First-principles data

Crystal, Space group, Case, Method, "Distance from the Re atom to its nearest neighbour, Se (charge +3) [Å]", Displacement of the Re atom from the lattice site (charge +3) [Å], "Distance from the Re atom to its nearest neighbour, Se (charge +2) [Å]", Displacement of the Re atom from the lattice site (charge +2) [Å], "Distance from the Re atom to its nearest neighbour, Se (charge +1) [Å]", Displacement of the Re atom from the lattice site (charge +1) [Å]
tetragonal MgZnSe2, P-4m2, "Re-for-Zn substitution (Re_Zn), alloy with an ordered atomic arrangement", DD-RSH-CAM, 2.35, 0.01, 2.38, 0.01, 2.49, 0.01
MgZn7Se8, F-43m, "Re on Mg's site, an ordered alloy", DFT (r2SCAN), 2.36, 0.03, 2.39, 0.02, 2.41, 0.01